transition-state theory on PBEsol with r2SCAN+rVV10's prefactor gives a single Ag atom adsorbed at an A-type, square-microfaceted step of Al(111) (remark: the same calculation in r2SCAN+rVV10 missed its lab check on barriers; the prefactor is assumed, and may be tenfold off; only a scale, as the barrier is under 3 kT) a rate per path of descending the step by exchange (25 °C) of 7.6e+11 s⁻¹, a rate per path of descending the step by exchange (100 °C) of 8.5e+11 s⁻¹, a rate per path of descending the step by exchange (250 °C) of 9.7e+11 s⁻¹ and a rate per path of descending the step by exchange (400 °C) of 1e+12 s⁻¹.

transition-state theory on PBEsol predicts that a single Zr adatom at a B-type step on Zr(0001) (remark: the same calculation in r2SCAN+rVV10 missed its lab check on barriers; the prefactor is assumed, and may be tenfold off) has a rate per path of descending the step by exchange (25 °C) of 8.7e+08 s⁻¹, a rate per path of descending the step by exchange (100 °C) of 3.8e+09 s⁻¹, a rate per path of descending the step by exchange (250 °C) of 2e+10 s⁻¹ and a rate per path of descending the step by exchange (400 °C) of 5e+10 s⁻¹.

transition-state theory on PBEsol gives one Ta adatom at the triangular-microfaceted B step of the Pt(111) surface (remark: the same calculation in r2SCAN+rVV10 missed its lab check on barriers; the adatom is metastable, as it's lower once it enters or rearranges the surface; the prefactor is assumed, and may be tenfold off) a rate per path of descending the step by exchange (25 °C) of 1.2e+11 s⁻¹.

transition-state theory on PBEsol predicts that a single Cr atom adsorbed at an A-type, square-microfaceted step of Pd(111) (remark: the same calculation in r2SCAN+rVV10 missed its lab check on barriers; the prefactor is assumed, and may be tenfold off) has a rate per path of descending the step by exchange (25 °C) of 5.1e+09 s⁻¹, a rate per path of descending the step by exchange (100 °C) of 1.7e+10 s⁻¹ and a rate per path of descending the step by exchange (250 °C) of 7e+10 s⁻¹.

transition-state theory on PBEsol with r2SCAN+rVV10's prefactor predicts that a single Pt adatom at a B step (with a triangular microfacet) of Ir(111) (remark: the same calculation in r2SCAN+rVV10 missed its lab check on barriers; the prefactor is assumed, and may be tenfold off) has a rate per path of descending the step by exchange (25 °C) of 9.5e-06 s⁻¹, a rate per path of descending the step by exchange (100 °C) of 0.028 s⁻¹, a rate per path of descending the step by exchange (250 °C) of 250 s⁻¹ and a rate per path of descending the step by exchange (400 °C) of 38000 s⁻¹.